1. α-cristobalite SiO2(101) at 4.9 single silanols nm⁻² after addition of HF (2.5 nm⁻²), one impact of a neutral 25 eV Ar atom, normal incidence at 0 K, aimed 0.1 Å off the highest Si, the path missing an F 0.4 Å above the top by 0.65 Å and an Si 1.1 Å below the top by 0.10 Å: r2SCAN+rVV10 on r2SCAN geometries (remark: not checked against measurements; a longer run might end differently; one trajectory, not a mean) energy of the relaxed post-impact slab and all outgoing species at rest, relative to the initial slab plus the isolated projectile 1.69 eV
2. Si(100)-(2×1), with one F on each dimer atom, one impact of a neutral 25 eV Xe atom, incident along the normal, aimed at a point 0.1 Å from the highest Si atom, on a line that passes 0.59 Å from F 1.5 Å above the top and 0.10 Å from Si at the top, slab at 0 K: DFT (r2SCAN) (remark: not checked against measurements; one trajectory, not a mean) energy of the relaxed post-impact slab and all outgoing species at rest, relative to the initial slab plus the isolated projectile 6.74 eV